Formula  Space group  System  Functional  Electron affinity χ [eV]
HfSnO4  Cmmm  (100) surface, ending in O over HfSnO2, from the bulk band edges  DFT-r2SCAN  4.8